Computed values

formula, case, method, remark, initial-state O 1s binding-energy shift (relative to its element's mean in the defect-free film) [eV], initial-state O 1s binding-energy shift (relative to the same atom without the defect) [eV]
amorphous InGaZnO4 (cooled at 270 K/ps), "O atom (bonded to 2 In and 1 Ga; 3.16 Å from the defect) at interstitial H (charge -1; as H on metal; nearest metals Ga at 1.6 Å, Zn at 3.0 Å, In at 3.0 Å, Zn at 3.1 Å and Ga at 3.2 Å)", r²SCAN, "not checked against measurements; a learned potential made the glass; usually not the lowest form at this charge; includes a lasting rearrangement of the glass; without the cell's charged background, about 0.2 eV higher per unit of positive charge; with the core hole its sign may differ", 0.05, 0.01